Simulation summary

Ca-Co-Ga compound Ca<sub>3</sub>CoGa<sub>3</sub> [C2/m, no. 12] / r2SCAN / N_3d(E<sub>F</sub>) of Ca in states/(eV·Ca atom): 0.32 / N_3d(E<sub>F</sub>) of Co in states/(eV·Co atom): 0.71 / N_4s(E<sub>F</sub>) of Ga in states/(eV·Ga atom): 0.028 / N_4p(E<sub>F</sub>) of Ga in states/(eV·Ga atom): 0.50
Nb-In-Sn compound Nb<sub>6</sub>InSn [Amm2, no. 38] / r2SCAN / N_4d(E<sub>F</sub>) of Nb in states/(eV·Nb atom): 0.81 / N_5s(E<sub>F</sub>) of In in states/(eV·In atom): 0.018 / N_5p(E<sub>F</sub>) of In in states/(eV·In atom): 0.33 / N_5s(E<sub>F</sub>) of Sn in states/(eV·Sn atom): 0.016 / N_5p(E<sub>F</sub>) of Sn in states/(eV·Sn atom): 0.19
La-Ir-Zn-Ga compound La<sub>2</sub>IrZn<sub>3</sub>Ga<sub>4</sub> [P-4m2, no. 115] / r2SCAN / N_5d(E<sub>F</sub>) of La in states/(eV·La atom): 0.81 / N_4f(E<sub>F</sub>) of La in states/(eV·La atom): 0.099 / N_5d(E<sub>F</sub>) of Ir in states/(eV·Ir atom): 0.93 / N_3d(E<sub>F</sub>) of Zn in states/(eV·Zn atom): 0.017 / N_4s(E<sub>F</sub>) of Ga in states/(eV·Ga atom): 0.046 / N_4p(E<sub>F</sub>) of Ga in states/(eV·Ga atom): 0.37
Ba2CaMg [Imm2] / r2SCAN / N_5d(E<sub>F</sub>) of Ba in states/(eV·Ba atom): 0.86 / N_3d(E<sub>F</sub>) of Ca in states/(eV·Ca atom): 0.48
Ba-Au-Sn compound BaAu<sub>4</sub>Sn<sub>4</sub> [C2/m, no. 12] / r2SCAN / N_5d(E<sub>F</sub>) of Ba in states/(eV·Ba atom): 0.56 / N_5d(E<sub>F</sub>) of Au in states/(eV·Au atom): 0.093 / N_5s(E<sub>F</sub>) of Sn in states/(eV·Sn atom): 0.090 / N_5p(E<sub>F</sub>) of Sn in states/(eV·Sn atom): 0.50
ordered Ba<sub>0.5</sub>Sr<sub>0.5</sub> [P6<sub>3</sub>/mmc, no. 194] / r2SCAN / N_5d(E<sub>F</sub>) of Ba in states/(eV·Ba atom): 0.84 / N_4d(E<sub>F</sub>) of Sr in states/(eV·Sr atom): 0.50
Y5Ni2As [I4/mcm] / r2SCAN / N_4d(E<sub>F</sub>) of Y in states/(eV·Y atom): 0.84 / N_3d(E<sub>F</sub>) of Ni in states/(eV·Ni atom): 0.37 / N_4s(E<sub>F</sub>) of As in states/(eV·As atom): 0.023 / N_4p(E<sub>F</sub>) of As in states/(eV·As atom): 0.12
Pd3CuAs [P21/m] / r2SCAN / N_4d(E<sub>F</sub>) of Pd in states/(eV·Pd atom): 0.28 / N_3d(E<sub>F</sub>) of Cu in states/(eV·Cu atom): 0.15 / N_4s(E<sub>F</sub>) of As in states/(eV·As atom): 0.086 / N_4p(E<sub>F</sub>) of As in states/(eV·As atom): 0.42
Hf-Ni-Ir-Zn compound HfNiIrZn [I-4m2, no. 119] / r2SCAN / N_5d(E<sub>F</sub>) of Hf in states/(eV·Hf atom): 0.43 / N_3d(E<sub>F</sub>) of Ni in states/(eV·Ni atom): 0.23 / N_5d(E<sub>F</sub>) of Ir in states/(eV·Ir atom): 0.17 / N_3d(E<sub>F</sub>) of Zn in states/(eV·Zn atom): 0.010
Ca-Cu-Zn compound CaCu<sub>8</sub>Zn<sub>3</sub> [P3m1, no. 156] / r2SCAN / N_3d(E<sub>F</sub>) of Ca in states/(eV·Ca atom): 0.34 / N_3d(E<sub>F</sub>) of Cu in states/(eV·Cu atom): 0.082 / N_3d(E<sub>F</sub>) of Zn in states/(eV·Zn atom): 0.006
Y<sub>2</sub>PtSi<sub>3</sub> (yttrium platinum silicide) [P6/mmm, no. 191] / r2SCAN / N_4d(E<sub>F</sub>) of Y in states/(eV·Y atom): 0.63 / N_5d(E<sub>F</sub>) of Pt in states/(eV·Pt atom): 0.20 / N_3p(E<sub>F</sub>) of Si in states/(eV·Si atom): 0.14
Ba4AlBi8 [Pmm2] / r2SCAN+rVV10 / N_5d(E<sub>F</sub>) of Ba in states/(eV·Ba atom): 0.26 / N_3p(E<sub>F</sub>) of Al in states/(eV·Al atom): 0.21 / N_6s(E<sub>F</sub>) of Bi in states/(eV·Bi atom): 0.039 / N_6p(E<sub>F</sub>) of Bi in states/(eV·Bi atom): 0.48
Ag5Au2Zn [Pbam] / r2SCAN / N_4d(E<sub>F</sub>) of Ag in states/(eV·Ag atom): 0.043 / N_5d(E<sub>F</sub>) of Au in states/(eV·Au atom): 0.079 / N_3d(E<sub>F</sub>) of Zn in states/(eV·Zn atom): 0.005
CoAuSn4 [P4/mmm] / r2SCAN / N_3d(E<sub>F</sub>) of Co in states/(eV·Co atom): 0.78 / N_5d(E<sub>F</sub>) of Au in states/(eV·Au atom): 0.090 / N_5s(E<sub>F</sub>) of Sn in states/(eV·Sn atom): 0.092 / N_5p(E<sub>F</sub>) of Sn in states/(eV·Sn atom): 0.24
Sc-Pd-In compound Sc<sub>4</sub>Pd<sub>15</sub>In [P4/mmm, no. 123] / r2SCAN / N_3d(E<sub>F</sub>) of Sc in states/(eV·Sc atom): 0.39 / N_4d(E<sub>F</sub>) of Pd in states/(eV·Pd atom): 0.54 / N_5s(E<sub>F</sub>) of In in states/(eV·In atom): 0.16 / N_5p(E<sub>F</sub>) of In in states/(eV·In atom): 0.18
Ca<sub>2</sub>Rh<sub>3</sub>ZnAs<sub>4</sub> (calcium rhodium zinc arsenide) [P-4m2, no. 115] / r2SCAN / N_3d(E<sub>F</sub>) of Ca in states/(eV·Ca atom): 0.27 / N_4d(E<sub>F</sub>) of Rh in states/(eV·Rh atom): 0.78 / N_3d(E<sub>F</sub>) of Zn in states/(eV·Zn atom): 0.014 / N_4s(E<sub>F</sub>) of As in states/(eV·As atom): 0.087 / N_4p(E<sub>F</sub>) of As in states/(eV·As atom): 0.36
Ni-Al-Sn compound Ni<sub>9</sub>AlSn<sub>2</sub> [P4/mmm, no. 123] / r2SCAN / N_3d(E<sub>F</sub>) of Ni in states/(eV·Ni atom): 0.56 / N_3p(E<sub>F</sub>) of Al in states/(eV·Al atom): 0.13 / N_5s(E<sub>F</sub>) of Sn in states/(eV·Sn atom): 0.066 / N_5p(E<sub>F</sub>) of Sn in states/(eV·Sn atom): 0.13
Mg2CoNiGe2 [Ibam] / r2SCAN / N_3d(E<sub>F</sub>) of Co in states/(eV·Co atom): 0.75 / N_3d(E<sub>F</sub>) of Ni in states/(eV·Ni atom): 0.47 / N_4s(E<sub>F</sub>) of Ge in states/(eV·Ge atom): 0.039 / N_4p(E<sub>F</sub>) of Ge in states/(eV·Ge atom): 0.47
Sr-Pt-Ga compound SrPt<sub>4</sub>Ga<sub>6</sub> [P-6m2, no. 187] / r2SCAN / N_4d(E<sub>F</sub>) of Sr in states/(eV·Sr atom): 0.30 / N_5d(E<sub>F</sub>) of Pt in states/(eV·Pt atom): 0.27 / N_4s(E<sub>F</sub>) of Ga in states/(eV·Ga atom): 0.095 / N_4p(E<sub>F</sub>) of Ga in states/(eV·Ga atom): 0.31
Hg·NH<sub>3</sub> [Aem2, no. 39] / r2SCAN+rVV10 / N_5d(E<sub>F</sub>) of Hg in states/(eV·Hg atom): 0.001 / N_2p(E<sub>F</sub>) of N in states/(eV·N atom): 0.002 / N_1s(E<sub>F</sub>) of H in states/(eV·H atom): 0.003
Ca<sub>4</sub>Rh<sub>3</sub>C<sub>5</sub> (calcium rhodium carbide) [C2/m, no. 12] / r2SCAN / N_3d(E<sub>F</sub>) of Ca in states/(eV·Ca atom): 0.18 / N_4d(E<sub>F</sub>) of Rh in states/(eV·Rh atom): 0.36 / N_2p(E<sub>F</sub>) of C in states/(eV·C atom): 0.17
Tl<sub>2</sub>CoF<sub>6</sub> (thallium cobalt fluoride) [C2/m, no. 12] / r2SCAN+U / N_6s(E<sub>F</sub>) of Tl in states/(eV·Tl atom): 0.72 / N_6p(E<sub>F</sub>) of Tl in states/(eV·Tl atom): 0.028 / N_3d(E<sub>F</sub>) of Co in states/(eV·Co atom): 0.070 / N_2p(E<sub>F</sub>) of F in states/(eV·F atom): 0.11
Mn3Sn [Fm-3m] / r2SCAN / N_3d(E<sub>F</sub>) of Mn in states/(eV·Mn atom): 0.84 / N_5s(E<sub>F</sub>) of Sn in states/(eV·Sn atom): 0.009 / N_5p(E<sub>F</sub>) of Sn in states/(eV·Sn atom): 0.089
NiPdPtIn [F-43m] / r2SCAN / N_3d(E<sub>F</sub>) of Ni in states/(eV·Ni atom): 1.22 / N_4d(E<sub>F</sub>) of Pd in states/(eV·Pd atom): 0.31 / N_5d(E<sub>F</sub>) of Pt in states/(eV·Pt atom): 0.37 / N_5s(E<sub>F</sub>) of In in states/(eV·In atom): 0.040 / N_5p(E<sub>F</sub>) of In in states/(eV·In atom): 0.30